Si₀.₇₅Ge₀.₂₅(001) channel strained to Si with HfO₂/SiO₂ as gate dielectric, O atom (bonded to 2 Si at 1.60 to 1.62 Å with an angle of 163°; 3.5 Å from the defect's centre; 2.6 Å into the amorphous SiO2 from the Si0.75Ge0.25/SiO2 interface at the channel's lower face) at a Si dangling bond (backed by two Ge and one Si) with P in place of the Si (charge 0; 0.5 Å into the Si0.75Ge0.25 from the Si0.75Ge0.25/SiO2 interface at the channel's lower face) in a stack by DFT-HSE06 (remark: one small model of the interface; the alloy is an ordered stand-in) -> net charge on O from ground-state IAO population analysis -0.93 e
zinc-blende InP (F-43m), Ca migration by the vacancy mechanism, path: the lowest for long-range travel, on In's site, paired with a vacancy of In, charge -4 by DFT-PBEsol (remark: the pair may not be bound; a rival form or path lies close; the same calculation in r2SCAN missed its lab check) -> migration volume (positive if pressure raises the barrier) -3.9 Å³, lowest slope of migration energy vs. tensile biaxial strain in the (001) plane among hop orientations -41 meV/%, dE_m/dε for in-plane biaxial strain, (001) plane (ε > 0 in tension, max. over orientations) 96 meV/%, lower limit over orientations of the slope of hopping barrier versus tensile strain, uniaxial loading along [110] -28 meV/%, upper limit over orientations of the slope of hopping barrier versus tensile strain, uniaxial loading along [110] 86 meV/%
HfZrO₄ (No. 7), Ta–Sr complex (Ta_Hf–Sr_Hf), polar orthorhombic phase, Hf and Zr in alternate (001) planes, charge 0, spin 1/2, about C1 symmetry, nucleus: Zr with 7 O at 2.01 to 2.33 Å, 2.1 Å from the atom with the most spin by DFT-HSE06 (remark: this charge is never the stable one) -> ⁹¹Zr nuclear quadrupole coupling constant (NQCC) -16.6 MHz, asymmetry parameter η 0.45, site spin magnetisation (Voronoi-cell integration) -0.013 electrons, N_s↑ − N_s↓ in the atom's PAW sphere -0.003 electrons, integrated p spin density inside the atomic PAW sphere -0.001 electrons, integrated d spin density inside the atomic PAW sphere -0.010 electrons
cleavage of the In–As bond by HF in water for the In(OH)₂(H₂O)-AsH₂ cluster model of InAs, no further explicit waters, etchant at 1 mol/L, an alternative to the lowest path found, a path on which the metal first binds the new group by ωB97M-V/SMD//B3LYP-D4 (remark: this method missed its lab check; the metal has fewer neighbors than in many solids, so may react far more easily than its film; the metal may hold too few waters; ωB97M-V's barriers on metals are below measured ones) -> Gibbs free energy of activation ΔG‡ at 25 °C for the greatest climb from the reactants or any previously reached minimum 119.7 kJ mol⁻¹